Simulation summary

r2SCAN gives interstitial Na near the interface of SiO2 on Si3N4 (4.4 Å into the amorphous Si3N4 from interface 2, bonded to 4 N at charge +1, bonded to 4 N at charge -1) (remark: one site in one model; shallow levels aren't counted) a q(E_F = E_VBM), a-Si3N4 of 1 e and a stable charge q with the Fermi energy at the amorphous Si3N4 conduction-band edge of -1 e. harmonic transition-state theory on r2SCAN+rVV10//rev-vdW-DF2 gives the reaction RuCp2* → Ru(cyclo[CCHCHCHCH])(Cp)* + H* on Ru(0001) (remark: the same calculation in rev-vdW-DF2 missed its lab check on barriers; an adsorbate's ring lies on the surface, and has nearly left its metal) a 300 °C reverse rate constant per site at unit coverages, log10(k/s⁻¹) of -11.7. rev-vdW-DF2//r2SCAN+rVV10 gives the reaction H2O → OH* + H* (dissociative adsorption) on unpassivated InP(110) surface (1.47 nm² cell) (remark: not checked against measurements) an E_ads of the unreacted molecule (negative = bound) of -0.84 eV, a ΔE_rxn from the separated reactants to the product of 0.37 eV and an E_rxn at the most stable site found (product vs. separated reactants) of -0.36 eV. r2SCAN+rVV10 gives the reaction O-H* + BCl3 + H2O → O-BCl2* + HCl + H2O (first ligand exchange) on SiO2(101) (α-cristobalite, 4.9 single silanols/nm²) (1.63 nm² cell) a Δμ_z per cell (z outward, surface after the step minus surface before, any gaseous product removed) of -0.10 e Å.